First-principles data

| compound | space group | system | method | result |
|---|---|---|---|---|
| Ir2Mg2Sc | Cmmm, orthorhombic | - | DFT (r2SCAN) | theoretical band gap with spin-orbit coupling 0.00 eV |
| C12H24B2F8GdNa5O21 | R32, rhombohedral | 155Gd Mössbauer parameters | r2SCAN+rVV10 | isomer shift against a source in SmPd3 (Gd) 0.57 mm/s; quadrupole coupling (Gd) -0.51 mm/s; field gradient Vzz (Gd) -1.15 ×10²¹ V/m²; field gradient's asymmetry (Gd) 0.00 |
| PtFe3 | Cmcm, orthorhombic | - | DFT (r2SCAN) | resistivity times mean free path along worst axis 11.1 ×10⁻¹⁶ Ω m²; spin polarisation of current 68 % |
| Cs2NaAlBr6 | P-3m1 | - | r2SCAN+rVV10 | electron density of states mass 0.54 m_e; effective density of conduction states at 300 K 1e+19 per cm³; distance to the next conduction band 1.85 eV; hole mass 1.9 m_e; hole density of states mass 1.9 m_e; effective density of valence states at 300 K 6.3e+19 per cm³ |